At the r²SCAN+rVV10 with HSE06 band edges level, a NdScO₃(001) [Pnma]/SnO₂(100) [P4₂/mnm] junction (remark: 4f levels left out) shows a valence band offset (film relative to the substrate) of -0.166 eV and a conduction band offset (film relative to the substrate) of 3.10 eV.

According to r²SCAN+rVV10 with HSE06 band edges, a ThSe₂(100) [Pnma]/InSb(110) [F-43m] junction has a valence band offset (film relative to the substrate) of -0.387 eV and a conduction band offset (film relative to the substrate) of 0.575 eV.

At the r²SCAN+rVV10 with HSE06 band edges level, a Bi₂MgO₆(101) [P4₂/mnm]/ZnPdF₆(01-12) [R-3] junction shows a valence band offset (film relative to the substrate) of 0.726 eV and a conduction band offset (film relative to the substrate) of -2.11 eV.

At the r²SCAN+rVV10 with HSE06 band edges level, a Cs₂Se₃(010) [Cmc2₁]/InP(100) [F-43m] junction shows a valence band offset (film relative to the substrate) of -1.04 eV and a conduction band offset (film relative to the substrate) of -0.780 eV.